First-principles data

Task: estimate the GGA-PBEsol result for In₂AlGaS₄ [C2] (C2 atomic arrangement with 100% mixed pairs).
Answer: V/N 23.1 Å^3/atom

Task: estimate the DFT-LDA result for Pb₂ZnO₃ [P-3m1] (remark: doubtful: the cell is unstable against strain in DFT).
Answer: K0 129 GPa

Q: What does optB86b-vdW give for D019 WCo₃ [P6₃/mmc]?
A: The near-Fermi-level density of states (DOS, window half-width ≈ 0.2 eV) is 0.795 states/eV per atom, the spin polarisation near the Fermi level is -3.11 % and the largest single-site spin moment (m_max) is 0.290 μ_B.

Q: What does GGA-PBEsol give for NaBaSnNbO₆ [F-43m]?
A: The CBM effective mass is 0.38 m0.

Task: estimate the GGA-PBEsol result for Pb₅S₂SeTe₂ [I4mm] (biaxially strained by +2.4% in the (110) plane).
Answer: elastic strain energy 9.882 meV per atom and average in-plane stress (tensile positive) 2.092 GPa

Task: estimate the MS-B86bl result for AgNi2AsO6 [R3] (spins ferromagnetic).
Answer: largest single-site spin moment (m_max) 1.600 μ_B

Task: estimate the HSE result for Pt2Pd3Cu [P4/mmm].
Answer: calculated bandgap 0.00 eV

Q: What does GGA-PBEsol give for Nb₂MoNi [P4/mmm]?
A: The near-Fermi-level density of states (DOS, window half-width ≈ 0.2 eV) is 0.961 states/eV per atom.

Task: estimate the BEEF-vdW result for AgNi8In3 [R3m] (remark: doubtful: it includes the strain energy of another functional's geometry).
Answer: formation energy 0.02 eV per atom

Task: estimate the MS-B86bl result for Nb2CoIr [Pmn21].
Answer: calculated bandgap 0.00 eV

Q: What does HSE give for NpS [Fm-3m] (+2.4% biaxial strain in the (001) plane) (remark: doubtful: the cells may be in different spin or electronic states, so their differences needn't come from the stated change)?
A: The magnetic moment per atom is 2.12 Bohr magnetons per atom.

Q: What does GGA-PBEsol give for wurtzite-stannite CZGeS [Pmn2₁] (uniaxial strain ε = +0.8% along [010])?
A: The CBM effective mass is 0.13 m0.

Q: What does mTASK give for WAl₂ [I4/mmm]?
A: The near-Fermi-level density of states (DOS, window half-width ≈ 0.2 eV) is 0.700 states/eV per atom and the average vF is 4.034 10⁵ m/s.

Q: What does r²SCAN+rVV10 give for Ti₃VSe₃Te₅ [P3m1]?
A: The magnetic moment per atom is 0.08 Bohr magnetons per atom.

Task: estimate the SevenNet-0 (machine-learned potential) result for YbNi₂As₂ [I4/mmm] (biaxially strained by -1% in the (100) plane).
Answer: V/N 16.2 Å^3/atom

Q: What does rVV10 give for Mn₃FePt₄ [P4/mmm] (remark: not the ground state; without LO-TO splitting)?
A: The highest optical phonon frequency at Γ is 249 1/cm.